Computed values

AlZn2Ag9 (P4/mmm)
functional: r2SCAN
lattice constant a: 4.085 Å
lattice constant c: 11.89 Å

Cu2CdSiS2Te2 (C2), Br substituting for Te, 1 in 8
functional: r2SCAN
lattice constant a: 12.27 Å
lattice constant b: 5.819 Å
lattice constant c: 5.787 Å
mean distance from the doped site to its 4 nearest neighbours: 2.739 Å
change in volume per atom: 0.354 %

uranium sesquinitride (U2N3) (P-3m1), sulfur on the nitrogen site (S_N) (4-fold site), on 1 of 18 sublattice sites
functional: PBEsol
lattice constant a: 3.708 Å
lattice constant c: 5.677 Å
mean distance from the doped site to its 4 nearest neighbours: 2.477 Å
change in volume per atom: 2.874 %

GaMn6ScGe5 (P-6m2)
functional: r2SCAN
lattice constant a: 5.107 Å
lattice constant c: 8.175 Å

NiPd2Sc3 (P4/mmm)
functional: r2SCAN
lattice constant a: 3.223 Å
lattice constant c: 9.876 Å

Al6Fe (Cmcm), tin on the iron site (Sn_Fe), on 1 of 4 sublattice sites
functional: r2SCAN
lattice constant a: 7.593 Å
lattice constant b: 6.565 Å
lattice constant c: 8.804 Å
mean distance from the doped site to its 10 nearest neighbours: 2.842 Å
change in volume per atom: 6.876 %

Cu4NaS4 (P-3m1)
functional: PBEsol
lattice constant a: 3.774 Å
lattice constant c: 12.02 Å
experimental value: a = 3.83, c = 12.07 Å

Al3Cu2La (P6/mmm)
functional: r2SCAN
lattice constant a: 5.456 Å
lattice constant c: 4.097 Å

ordered Mg0.5Cd1.5SnO3 (Pm), germanium on the tin site (Ge_Sn) (site 2 of 2), on 1 of 8 sublattice sites
functional: r²SCAN+D3(BJ)
lattice constant a: 6.584 Å
lattice constant b: 3.303 Å
lattice constant c: 8.547 Å
mean distance from the doped site to its 4 nearest neighbours: 2.032 Å
change in volume per atom: -0.927 %

Fe4CoPt3 (C2/m), Cu substituting for Pt (next to 4 Co and 8 Fe), 1 in 12
functional: r2SCAN
remark: doubtful: the cells may differ in a second way, such as a distortion that only some of them made, so their differences needn't come from the stated change
lattice constant a: 5.468 Å
lattice constant b: 5.481 Å
lattice constant c: 7.570 Å
mean distance from the doped site to its 12 nearest neighbours: 2.603 Å
change in volume per atom: -0.950 %

Zr6RuIn (R-3)
functional: r2SCAN
lattice constant a: 8.212 Å
lattice constant c: 8.888 Å

YNi3Cu2 (P6/mmm), Au substituting for Cu, 1 in 12
functional: r2SCAN
lattice constant a: 4.926 Å
lattice constant c: 3.954 Å
mean distance from the doped site to its 6 nearest neighbours: 2.516 Å
change in volume per atom: 1.510 %